[rev-vdW-DF2] PdNb2S6, sheet: density of states within about 0.2 eV of the Fermi level = 0.166 states/eV per atom
[GGA-PBEsol] Mn2FeVO6 [P4/mmm]: density of states within about 0.2 eV of the Fermi level = 0.293 states/eV per atom, spin polarisation near the Fermi level = -57.04 %, largest spin moment on one atom = 4.419 μB
[HSE06@PBE] Y2PF3 [Cmmm], at a pressure of 6 GPa: calculated band gap = 1.75 eV
[optB88-vdW] TaReS4 [P-6m2], at a pressure of 6 GPa: volume = 17.3 Å³/atom
[LDA] HfTi2NiSi4 [Pm], +1.5% (100) biaxial strain: density of states within about 0.2 eV of the Fermi level = 0.586 states/eV per atom
[r²SCAN+D3(BJ)] TaMo3S8 [Imm2]: lattice constant a = 3.214 Å, lattice constant b = 24.39 Å, lattice constant c = 5.569 Å, density = 5.517 g/cm³, mean distance to the nearest neighbour = 2.411 Å, shortest distance from Ta to its first shell of neighbours = 2.430 Å
[PET-MAD-S 1.6+D3(BJ) (machine-learned potential)] AuSbF4 [Cmmm]: lowest optical phonon at the zone centre (negative if imaginary) = -245.2 cm⁻¹
[PET-OMat-S (machine-learned potential)] YSc4N5 [Immm], +1.5% (001) biaxial strain: volume = 12.5 Å³/atom